compound; symmetry; system; method; remark; result
β-silicon nitride; P63/m, hexagonal; N vacancy, charge -2, spin 1/2, on the N site with 3 Si at a mean 1.74 Å, about Cs symmetry, nucleus: Si with 3 N at 1.79 to 1.82 Å and 1 Si at 2.47 Å, 2.47 Å from the atom with the most spin, mean of 2 alike; r2SCAN on HSE06 geometries; -; atomic spin population (Voronoi partitioning) 0.182 electrons
gas-phase dissociative ionization e⁻ + InMe2(OAc) → InMe(OAc)⁺ + CH3 + 2 e⁻; -; -; B2GP-PLYP-D3(BJ)//ωB97X-D3(BJ); not checked against measurements; thermochemical threshold at 0 K 9.19 eV
the aqueous cleavage of the Si-O bond of SiF3-OSiH3 (a cluster model of SiO2) by H2SO4; -; 3 further explicit waters, etchant at 1 mol/L, its parts already together, associative path; ωB97M-V/C-PCM//B3LYP-D4; this method missed its lab check; "largest free energy barrier at 25 °C measured from the reactants or any preceding minimum 67.0 kJ/mol; log10 of the Eyring rate constant per bond (s⁻¹) at 25 °C and 1 M preassociated etchant 1.1"
gallium nitride; -; Fe-on-Ga substitution, charge -1, spin 2, about Cs symmetry, nucleus: Ga with 4 N at 1.90 to 1.97 Å, 3.18 Å from the atom with the most spin; DD-PBE0 on HSE06 geometries; -; "⁶⁹Ga nuclear quadrupole coupling eQV_zz/h -12.6 MHz; atomic spin population (Voronoi partitioning) 0.006 electrons"
hydrogenated amorphous carbon (a-C:H, 36 at.% H, C96H54 cell); -; one NH3 molecule, static structure, most stable location in one simulation box, center-to-nearest-atom distance in undisturbed glass: 2.12 Å, shortest contact: H···C 2.11 Å; r2SCAN+rVV10; "the glass is a bond-switching model; for the intact gas, which may also react with the glass"; "guest harm. vib. freq. (7th highest, glass fixed) 350 cm^-1; guest harm. vib. freq. (8th highest, glass fixed) 320 cm^-1; guest harm. vib. freq. (9th highest, glass fixed) 260 cm^-1; guest harm. vib. freq. (10th highest, glass fixed) 250 cm^-1; guest harm. vib. freq. (11th highest, glass fixed) 170 cm^-1; guest harm. vib. freq. (12th highest, glass fixed) 110 cm^-1"
F-atom loss on electron ionization of gaseous PF3 (products: PF2⁺ + F + 2 e⁻); -; -; CCSD(T)//ωB97X-D3(BJ); not checked against measurements; thermochemical threshold at 0 K 14.46 eV
aqueous SiHF2-GeH3 + HF2⁻ reaction (Si–Ge cleavage, SiGe cluster model); -; 1 M etchant, 3 more waters treated explicitly, associative channel; r2SCAN-D4/SMD//B3LYP-D4; "this method missed its lab check; in ωB97M-V/SMD it lies below a neighboring minimum, so is no barrier from that side"; "activation free energy from the separated reactants to the first transition state (Si–F bond formation) at 25 °C 21.1 kJ/mol; G(TS4) − G(separated reactants) for H transfer at 25 °C -22.3 kJ/mol"
initially clean Ni(100) after adsorption of 12.5 S atoms per nm²; -; reaction 1/2 S2(g) → S(surface), 0.96 nm² supercell; RPBE//r2SCAN+rVV10; "r2SCAN+rVV10 missed its lab check; a rebuilt layer, which a real surface needn't reach; its electronic state is in doubt; this coverage is unstable against its neighbours, or a lower structure was missed"; "ΔEr averaged over coverage from 0 to this value -1.81 eV; ΔEr averaged over the coverage interval starting at 8.3 nm⁻² and ending at this coverage -0.45 eV"